| Crystal | Space group | System | Functional | Remark | Result |
|---|---|---|---|---|---|
| LiRh2In | Fm-3m | - | r²SCAN | - | frequency of the lowest Γ-point optical mode (negative values denote imaginary frequencies) 146.4 cm^-1 |
| In₂Ga₂S₅Se | No. 5 | - | SevenNet-l3i5 (machine-learned potential) | - | frequency of the lowest Γ-point optical mode (negative values denote imaginary frequencies) 30.71 cm^-1 |
| MgLaYAl | No. 216 | - | HSE | - | frequency of the lowest Γ-point optical mode (negative values denote imaginary frequencies) 141.4 cm^-1 |
| HSbS₂ | No. 12 | biaxially strained by +2.4% in the (010) plane | MACE-MPA-0+D3(BJ) (machine-learned potential) | - | frequency of the lowest Γ-point optical mode (negative values denote imaginary frequencies) 47.02 cm^-1 |
| TaWV2Ge2 | P4mm | - | GGA-PBEsol | - | frequency of the lowest Γ-point optical mode (negative values denote imaginary frequencies) 71.60 cm^-1 |
| chalcopyrite copper gallium selenide | - | - | HISS | - | frequency of the lowest Γ-point optical mode (negative values denote imaginary frequencies) 67.94 cm^-1 |
| D019 Ni₃Sn | - | biaxially strained by +0.8% in the (0001) plane | GGA-PBEsol | - | frequency of the lowest Γ-point optical mode (negative values denote imaginary frequencies) 98.87 cm^-1 |
| AgRb₂VO₄ | No. 121 | 2.5 GPa | r²SCAN | - | frequency of the lowest Γ-point optical mode (negative values denote imaginary frequencies) -93.29 cm^-1; relative permittivity ε_r (electronic contribution, averaged over directions) 3.209; direction-averaged n(0) 1.792; n_e − n_o 0.150 |
| TaCuSn | No. 194 | - | r²SCAN | - | frequency of the lowest Γ-point optical mode (negative values denote imaginary frequencies) 74.09 cm^-1 |
| CdMg₄S₂Se₃ | No. 160 | - | MACE-MPA-0+D3(BJ) (machine-learned potential) | - | frequency of the lowest Γ-point optical mode (negative values denote imaginary frequencies) 29.82 cm^-1 |
| PbSc₂RuO₆ | No. 146 | (0001)-plane biaxial strain: +2%, cell clamped out of plane | GGA-PBEsol | - | frequency of the lowest Γ-point optical mode (negative values denote imaginary frequencies) 58.66 cm^-1 |
| Rh3Sn | I4/mmm | -2% biaxial strain in the (100) plane | r²SCAN | - | frequency of the lowest Γ-point optical mode (negative values denote imaginary frequencies) 140.2 cm^-1 |
| zinc-blende InP | F-43m | +1% biaxial strain in the (110) plane | GGA-PBEsol | - | frequency of the lowest Γ-point optical mode (negative values denote imaginary frequencies) 287.9 cm^-1 |
| ZnIn₂GeO₆ | No. 148 | - | PET-OMat-S+D3(BJ) (machine-learned potential) | - | frequency of the lowest Γ-point optical mode (negative values denote imaginary frequencies) 105.5 cm^-1; directionally averaged lattice thermal conductivity κ_L at room temperature 2.928 W m⁻¹ K⁻¹; lattice contribution to the thermal conductivity normal to the c axis at room temperature 3.022 W m⁻¹ K⁻¹; phonon thermal conductivity along the c-axis at room temperature 2.740 W m⁻¹ K⁻¹; isotropic average of the lattice thermal conductivity tensor at room temperature in the absence of isotopic disorder 2.934 W m⁻¹ K⁻¹ |
| Hg₂Zn₃S₃Se₂ | No. 160 | - | GGA-PBEsol | - | frequency of the lowest Γ-point optical mode (negative values denote imaginary frequencies) 18.81 cm^-1 |
| hcp titanium | - | biaxially strained by -1.2% in the (101̄0) plane | PET-MAD-S 1.6 (machine-learned potential) | - | frequency of the lowest Γ-point optical mode (negative values denote imaginary frequencies) 110.3 cm^-1 |
| cinnabar cadmium telluride | No. 152 | biaxially strained by +1.2% in the (101̄0) plane | PET-MAD-S 1.6 (machine-learned potential) | - | frequency of the lowest Γ-point optical mode (negative values denote imaginary frequencies) 27.44 cm^-1 |
| Au₃Cd₂ | No. 139 | - | PET-OMAD-S (machine-learned potential) | doubtful: it relaxed to a cell whose proportions differ from the given one's by over 8% | frequency of the lowest Γ-point optical mode (negative values denote imaginary frequencies) 46.88 cm^-1 |
| Cs4Au2SbP | Amm2 | - | GGA-PBEsol | - | frequency of the lowest Γ-point optical mode (negative values denote imaginary frequencies) 27.44 cm^-1 |
| β-SbO2 | C2/c | - | GGA-PBEsol | - | frequency of the lowest Γ-point optical mode (negative values denote imaginary frequencies) 82.42 cm^-1; directionally averaged lattice thermal conductivity κ_L at room temperature 8.501 W m⁻¹ K⁻¹; isotropic average of the lattice thermal conductivity tensor at room temperature in the absence of isotopic disorder 8.526 W m⁻¹ K⁻¹ |
| YWO₄ | No. 65 | biaxially strained by -2% in the (001) plane | HSE | - | frequency of the lowest Γ-point optical mode (negative values denote imaginary frequencies) -63.96 cm^-1 |
| La₃AuS₆ | No. 2 | (001)-plane biaxial strain: -3.6%, cell clamped out of plane | HSE | - | frequency of the lowest Γ-point optical mode (negative values denote imaginary frequencies) 29.92 cm^-1 |
| YbNi₄Zn | No. 216 | - | MACE-MPA-0 (machine-learned potential) | - | frequency of the lowest Γ-point optical mode (negative values denote imaginary frequencies) 108.7 cm^-1 |
| Hg₄S₃Se | No. 139 | - | PET-MAD-S 1.6 (machine-learned potential) | - | frequency of the lowest Γ-point optical mode (negative values denote imaginary frequencies) 40.02 cm^-1 |
| Rb2AgAuTe2 | P-6m2 | on the lattice of K2AgAuTe2 | HSE | - | frequency of the lowest Γ-point optical mode (negative values denote imaginary frequencies) 37.69 cm^-1 |
| Na3Sr3AsSb2 | P-62m | at 3 GPa | GGA-PBEsol | - | frequency of the lowest Γ-point optical mode (negative values denote imaginary frequencies) 92.56 cm^-1 |
| Cs3Li3Bi2 | R-3m | - | r²SCAN | - | frequency of the lowest Γ-point optical mode (negative values denote imaginary frequencies) 29.76 cm^-1 |
| BeZn₃S₄ | No. 215 | - | r²SCAN | - | frequency of the lowest Γ-point optical mode (negative values denote imaginary frequencies) 97.13 cm^-1; directionally averaged lattice thermal conductivity κ_L at room temperature 18.41 W m⁻¹ K⁻¹; isotropic average of the lattice thermal conductivity tensor at room temperature in the absence of isotopic disorder 19.89 W m⁻¹ K⁻¹ |
| TiCuAl₂ | No. 225 | - | GGA-PBEsol | - | frequency of the lowest Γ-point optical mode (negative values denote imaginary frequencies) 158.5 cm^-1 |
| AuSnSb | No. 198 | - | PET-OMat-S (machine-learned potential) | - | frequency of the lowest Γ-point optical mode (negative values denote imaginary frequencies) 36.76 cm^-1 |
| MgHg₄S₄Se | No. 160 | - | PET-OMAD-S (machine-learned potential) | - | frequency of the lowest Γ-point optical mode (negative values denote imaginary frequencies) 15.66 cm^-1 |
| NbRu₅Si₄ | No. 123 | - | r²SCAN | - | frequency of the lowest Γ-point optical mode (negative values denote imaginary frequencies) 28.97 cm^-1 |